DFT results

Within HSE06 + transition-state theory with a kT/h prefactor, an As dangling bond (backed by one Al, one Ga and one In) near the interface of Al₂O₃ on As-terminated In₀.₅Ga₀.₅As(001) (1.0 Å into the In0.5Ga0.5As from interface 2, the lower As-terminated (001) face of In0.5Ga0.5As against Al2O3, total charge +1, reaction: As-H + H in a bond of the channel → bare As + H2) (remark: one path at one site in one model; the bonds that change differ from those named; more than one step, with one saddle converged; a lower spin state wasn't relaxed; not checked against measurements) is found to have a log10 of the zero-point-energy-corrected forward reaction frequency in Hz (s⁻¹) at 125 °C of -14.6, a log10 of the zero-point-energy-corrected forward reaction frequency in Hz (s⁻¹) at 400 °C of -3.1, a log10 k_−1 (k_−1 in s⁻¹, reverse step, ZPE-corrected) at 125 °C of 1.8 and a log10 k_−1 (k_−1 in s⁻¹, reverse step, ZPE-corrected) at 400 °C of 6.6.
Within r2SCAN+rVV10, polar orthorhombic (Pca21) Hf0.5Zr0.5O2 with uncompensated vacancies on 1.56% of the O sites ((001) film at +2% biaxial strain, one quasi-random Hf16Zr16O63 cell) is found to have a mean Hf charge state from Bader partitioning, positive for electron loss of 2.73 e, a mean Zr charge state from Bader partitioning, positive for electron loss of 2.62 e and a mean O charge state from Bader partitioning, positive for electron loss of -1.36 e.
Within r2SCAN ΔSCF on r2SCAN+rVV10 geometries, a surface Rh atom (bonded to 9 Rh, and to C and Si of the adsorbate; 0.3 Å above the adsorbate-free surface's top heavy atom) beside reacted SiMe3Cl (split into C2H6Si (on Rh), CH3 (on Rh) and Cl (on Rh)) on adsorbate-free Rh (111) facet (adsorbed at an areal density of 1.01/nm²) (remark: its lab check passed, but had no case like this; other products may be lower) is found to have a Rh 3d5/2 core-level binding energy (CLBE, Fermi-level reference, aligned to one measured peak) of 307.31 eV, a Rh 3d5/2 CLS relative to the substrate component of 0.09 eV, an initial-state part of BE(Rh 3d5/2) − BE(substrate Rh 3d5/2) of -0.23 eV and a Rh 3d5/2 XPS shift due to final-state effects, measured from the substrate's own peak of 0.32 eV.
the gas-phase DEA reaction C₄H₂ + e⁻ → CHCCC⁻ + H (parent molecule: butadiyne) was studied in CCSD(T)//ωB97X-D3(BJ) (remark: not checked against measurements), where its thermochemical threshold E_th(0 K) equals 2.10 eV.
An O atom (neighbours Ga at 1.83 Å (which has 4 O), In at 2.08 Å (5 O), Zn at 2.29 Å (5 O); 3.76 Å from the defect) at an O vacancy holding one H (charge -1; as H on metal; the missing O was bonded to 3 In; nearest metals In at 2.0 Å, In at 2.6 Å, In at 2.9 Å, Zn at 3.1 Å and In at 3.6 Å) in InGaZnO₄ (amorphous, low density, 4.75 g/cm³) was studied in LAK ΔSCF on r2SCAN geometries (remark: not checked against measurements; a learned potential made the glass; metals trap two of the electrons, and in HSE06 such forms are almost never as stable as charge +1; without the cell's charged background, about 0.2 eV higher per unit of positive charge), where its O 1s BE shift vs. mean O BE of the defect-free film equals -0.82 eV.
Pd on Zr's site in monoclinic ZrO2 (space group P21/c) (in its lowest form at each charge) was studied in HSE06 (remark: not checked against measurements), where its relaxation volume ΔV_rel of the -1 charge state, Fermi energy at the valence band edge equals 2.1 Å³ and its relaxation volume ΔV_rel of the -1 charge state, Fermi energy at the conduction band edge equals 2.7 Å³.
Within r2SCAN+rVV10, the reaction HfCl4 → HfCl3* + Cl* at a full inhibitor layer of aniline (bound by aniline + OH* → C6H6N* + H2O; 3.6 per nm²), less one molecule per cell, on wurtzite CoO(0001) with 5.7 bridging OH per nm² (a model of cobalt's native oxide) (1.40 nm² cell) is found to have a reacting Hf-O distance at the transition state of 2.02 Å, a reacting Cl-Co distance at the transition state of 2.28 Å and a reacting Hf-Cl distance at the transition state of 3.27 Å.
the elementary step SiCl₂SiCl₃* → SiCl₃* + SiCl₂* on NiSi(111) with mixed Ni/Si termination was studied in rev-vdW-DF2 (remark: this method missed its lab check; an earlier saddle may be higher), where its intrinsic activation energy of the surface step, from the adsorbed reactant equals 0.42 eV.